First-principles data

With DFT (PBE), we obtain for a (111) film of ScPt3 (about 9 Å thick, with Zn for the outermost Sc) a WF of 4.98 eV.

With DFT-LDA, we obtain for CsHgSbS₃ in Cmc2₁, no. 36 a directionally averaged hole effective mass (harmonic mean) of 0.695 m0.

Calculations on the (11-20) surface of NaLuS2 in R-3m (3.9 Å film) with r2SCAN meta-GGA yield an electron affinity χ of 2.43 eV.

Calculations on PdPtSiGe in Pmc2₁, no. 26 with LDA (VWN) yield a density of states within about 0.4 eV of the Fermi energy of 0.275 states/eV per atom.

With HSE06 hybrid DFT, we obtain for the (110) surface of CdO in Fm-3m, no. 225 (6.7 Å slab) a calculated lowest direct band-gap energy E_dir of 0.649 eV. When bulk CdO (rocksalt, Fm-3m) is measured, the smallest direct gap is 2.3 eV (optical band gap).

Calculations on the (001) surface of Ni₃Sn₂Bi₂ in C2/m, no. 12 (10.5 Å slab) with DFT (PBEsol) yield a density of states within about 0.2 eV of the Fermi energy of 0.515 states/eV per atom.

With DFT-LDA, we obtain for the (001) surface of FeNi₄ in Immm, no. 71 (6.1 Å slab) a net magnetization of 1.01 μB per atom.

With DFT-LDA, we obtain for a 2D sheet of α-PtO₂ in P-3m1, no. 164 (1-layer) an electron affinity χ of 5.37 eV.

Calculations on InAlSe₃ in R3c, no. 161 with DFT (PBE) (remark: doubtful: the gap is so narrow that the bands may be inverted) yield an average electron effective mass of 0.05 m0.

With DFT (PBEsol), we obtain for a titanium substitutional on gallium in ordered AgIn₀.₅Ga₀.₅Te₂ in I-4, no. 82 (1/5 substitution) a substitution energy of 0.06 eV.

Calculations on the (100) surface of GeSiO4 in P21 (4.3 Å film) with DFT-LDA yield an electron affinity χ of 4.43 eV.

With PBE0@PBE, we obtain for a neutral xenon interstitial in BeCd₃Zn₂S₆ in P3m1, no. 156 (36-atom supercell) a calculated largest spacing between adjacent energy levels near the Fermi level of 2.753 eV and a calculated E_LUMO − E_HOMO of 2.753 eV.

With DFT (PBE), we obtain for a vanadium substitutional on silicon (site 1 of 2) in ZrSi₅N₈ in I-4, no. 82 (1/10 substitution) a substitution energy of 0.97 eV.

With r²SCAN+rVV10, we obtain for the (100) surface of YAgTe₂ in P-42₁m, no. 113 (17.3 Å slab) an ionization potential of 5.52 eV.

With DFT (PBE), we obtain for AuCu3-type ScIn₃ in Pm-3m, no. 221 a density of states within about 0.4 eV of the Fermi energy of 0.413 states/eV per atom.

With PBE0@PBE, we obtain for a sheet of Ge4TeS3 a calculated energy band gap of 2.38 eV.

With PBE+D3(BJ), we obtain for a phosphorus substitutional on sulfur (site 4 of 4) in Mo₃NbS₈ in P-6m2, no. 187 (x_P = 12.5%) (remark: doubtful) a density of states within about 0.4 eV of the Fermi energy of 0.394 states/eV per atom.

Calculations on La3GdPt4Bi4 in P-43m with r2SCAN meta-GGA yield an average volume per atom of 27.3 Å3/atom.

Calculations on PdSe in P4₂/m, no. 84 with r2SCAN meta-GGA yield a density of states within about 0.4 eV of the Fermi energy of 0.144 states/eV per atom.

Calculations on In2Al2N3As in Cm with DFT-LDA (remark: doubtful: it includes the strain energy of another functional's geometry) yield a formation enthalpy of -0.61 eV/atom.

With SevenNet-l3i5 (machine-learned potential), we obtain for a neutral nitrogen vacancy (site 1 of 5) in ordered Sc₀.₂In₀.₆Al₀.₂N in R3m, no. 160 (30-site supercell, all Δμ = 0 relative to the elemental phases) an E_f of 3.98 eV.

With DFT (PBEsol), we obtain for ordered Hf₀.₅Zr₀.₅CuSi₂ in P4mm, no. 99 (remark: doubtful) a density of states within about 0.4 eV of the Fermi energy of 0.343 states/eV per atom.

Calculations on the (110) surface of Mg3Zn2O5 in I4/mmm (8.5 Å film) with DFT (PBEsol) yield an average nearest-neighbor distance of 2.098 Å, a film thickness measured between the outermost atomic centers of 6.463 Å and a minimum nearest-neighbour distance of 2.078 Å.

Calculations on MoAlB in C2/c, no. 15 with DFT (PBEsol) yield a density of states within about 0.4 eV of the Fermi energy of 0.234 states/eV per atom.